* reaction Ru(Me-amd)(CO)* → Ru(CO)* + Me-amd* on Ru(10-15) precovered with 11.8 O per nm², 1.35 nm² cell, Me-amd: N,N'-dimethylacetamidinate: harmonic transition-state theory on rev-vdW-DF2 (remark: this method missed its lab check on clean surfaces' barriers; the layer rearranges into a higher form than its reference, and a lower one may exist; the saddle has no imaginary mode on a rigid slab; the search may have missed a lower arrangement of the layer; DFT didn't follow the whole path) lg(k_rev/s⁻¹) at 300 °C, site-normalised, unit coverages -12.0